{"compound": "Co2Sc3Ge3(010) surface", "space_group": "Cmcm", "system": "spin-unpolarized", "method": "PBEsol", "work function [eV]": 3.4}